crystal	case	theory	remark	result
amorphous InGaZnO4	O atom (bonded to 2 In and 1 Ga; to 3 In and 1 Ga without the defect; 2.80 Å from the defect) at interstitial H (charge -1; as H on metal; nearest metals In at 1.7 Å, Ga at 1.9 Å, Ga at 2.9 Å, In at 3.4 Å and In at 3.5 Å)	HSE06 on r2SCAN geometries	such values missed their lab check; a learned potential made the glass; usually not the lowest form at this charge	¹⁷O QCC (C_Q) 4.83 MHz
amorphous mixed oxide of indium, gallium and zinc in the atomic proportions 2:2:1	O atom (bonded to 1 In and 2 Ga at 1.85 to 2.09 Å), defect-free, melt-quenched sample 5	HSE06 on r2SCAN geometries	such values missed their lab check; a learned potential made the glass	¹⁷O QCC (C_Q) 5.92 MHz
amorphous In-Ga oxide (In:Ga = 1:1)	O atom (bonded to 3 In; 2.89 Å from the defect) at interstitial H (charge -1; as a hydroxyl; nearest metals Ga at 2.5 Å, In at 2.6 Å, Ga at 2.8 Å, In at 3.2 Å and In at 3.3 Å)	r²SCAN	such values missed their lab check; a learned potential made the glass; metals trap two of the electrons, and in HSE06 such forms are almost never as stable as charge +1	¹⁷O QCC (C_Q) 4.69 MHz; η (EFG) 0.29
amorphous In-Zn oxide (In:Zn = 5:1)	O atom (bonded to 4 In; 3.11 Å from the defect) at an O vacancy holding one H (charge +1; as H on metal; the missing O was bonded to 4 In; nearest metals In at 2.0 Å, In at 2.2 Å, In at 2.8 Å, In at 3.0 Å and In at 3.6 Å)	LAK on r2SCAN geometries	such values missed their lab check; a learned potential made the glass	¹⁷O QCC (C_Q) 2.20 MHz